Simulation summary

| formula | symmetry | case | method | remark | surface energy [J/m2] |
|---|---|---|---|---|---|
| WSiGe | P3212 | (0001) surface, 11.1 Å film | SevenNet-l3i5 (machine-learned potential) | - | 1.24 |
| Mo2CoS4 | C2/m | (110) surface, 9.2 Å film | BLYP | doubtful: it includes the strain energy of another functional's geometry | 0.40 |
| (112̄0)-oriented rhombohedral Co1 Cu1 surface | R3̄m | t_film = 7.4 Å | MEAM (force field) | - | 1.69 |
| (001)-oriented tetragonal Ag1 Al1 surface | I4₁/amd | t_film = 8.4 Å | EAM (force field) | - | 0.99 |
| (100)-oriented orthorhombic Li2 Mg1 surface | Cmcm | t_film = 12.2 Å | PBE+D3(BJ) | doubtful: it includes the strain energy of another functional's geometry | 0.80 |
| (112̄0)-oriented hexagonal Na1 P1 Sn1 surface | P6₃mc | t_film = 3.9 Å | PBEsol | doubtful: it includes the strain energy of another functional's geometry | 0.57 |
| MnP-type IrSi | Pnma | (001) surface, 12.5 Å film | PBEsol | - | 2.49 |
| (0001)-oriented corundum-type In₂O₃ surface | R3̄c | t_film = 9.7 Å | PBE+D3(BJ) | doubtful: it includes the strain energy of another functional's geometry | 1.40 |
| (112̄0)-oriented hexagonal Al2 C1 O1 surface | P6̄m2 | t_film = 8.6 Å | rSCAN | doubtful: it includes the strain energy of another functional's geometry | 1.38 |
| (100)-oriented orthorhombic Ag1 Al1 Cu1 surface | Imm2 | t_film = 7.6 Å | PBEsol | - | 1.50 |
| (112̄0)-oriented rhombohedral As4 Ga3 In2 P1 surface | R3m | t_film = 4.1 Å | PBEsol | - | 0.51 |
| InGaBP3 | P3m1 | (11-20) surface, 5.6 Å film | PBE+D3 | doubtful: it includes the strain energy of another functional's geometry | 0.61 |
| (001)-oriented orthorhombic Al1 N3 Sc2 surface | Immm | t_film = 18.3 Å | PBE | - | 2.58 |
| (100)-oriented tetragonal C1 N1 Ti4 surface | I4̄m2 | t_film = 8.3 Å | LDA | doubtful: it includes the strain energy of another functional's geometry | 2.23 |
| (112̄0)-oriented rhombohedral As1 In5 P2 Sb2 surface | R3m | t_film = 4.4 Å | PBEsol | - | 0.40 |
| (101̄0)-oriented wurtzite MgTe surface | - | t_film = 12.0 Å | r2SCAN | doubtful: it includes the strain energy of another functional's geometry | 0.35 |
| (100)-oriented orthorhombic ordered Ga₀.₅Al₀.₅As surface | Pmn2₁ | t_film = 12.2 Å | PBE | - | 0.64 |
| (010)-oriented orthorhombic Ge1 Ta2 Te1 surface | Imm2 | t_film = 5.4 Å | PBEsol | - | 1.98 |
| (110)-oriented B2 YAu surface | - | t_film = 12.7 Å | PBE | - | 0.94 |
| (100)-oriented tetragonal Ge2 W1 surface | I4/mmm | t_film = 10.0 Å | PBE | - | 1.89 |
| AuCuSn2 | P-3m1 | (10-10) surface, 7.3 Å film | PET-OMAD-S (machine-learned potential) | - | 0.75 |
| (001)-oriented monoclinic Al4 Ge1 O8 surface | C2/m | t_film = 22.7 Å | MACE-MPA-0 (machine-learned potential) | - | 1.27 |
| LaRhO3 | Pnma | (100) surface, 11.4 Å film | PET-MAD-S 1.6 (machine-learned potential) | - | 1.48 |
| (010)-oriented monoclinic Hg1 Pd2 Pt1 surface | C2/m | t_film = 5.8 Å | MACE-MPA-0 (machine-learned potential) | - | 1.27 |